Computed values

According to optB88-vdW, the (110) surface of Sb3Te2Se2 [C2/m] (12.2 Å film) (remark: doubtful: it includes the strain energy of another functional's geometry) has a surface energy of 0.4 J/m². According to PET-MAD-S 1.6 (machine-learned potential), the (100) surface plane of Pb4MgS4Se [Imm2] (slab thickness = 6.1 Å) has a surface energy of 0.8 J/m². According to EAM (force field), the (101) surface plane of Ni4Co2Zr [I4/mmm] (slab thickness = 11.0 Å) has a surface energy of 2.1 J/m². At the DFT-PBEsol level, the (11-20) surface of Zr6AlN [R-3] (12.6 Å film) shows a surface energy of 1.9 J/m². According to hybrid DFT (HSE06), the (101) surface plane of Zn5La4Ca [P4/mmm] (slab thickness = 10.8 Å) (remark: doubtful: it includes the strain energy of another functional's geometry) has a surface energy of 1.0 J/m². According to DFT-PBEsol, the (100) surface plane of Y2Sb [P4/nmm] (slab thickness = 6.6 Å) has a surface energy of 1.1 J/m². At the hybrid DFT (HSE06) level, the (010) surface plane of PtSbSe [Pmn21] (slab thickness = 10.3 Å) (remark: doubtful: it includes the strain energy of another functional's geometry) shows a surface energy of 1.3 J/m². According to DFT (r2SCAN), the (110) surface plane of InBi3Se6 [Cmc21] (slab thickness = 8.9 Å) has a surface energy of 0.1 J/m².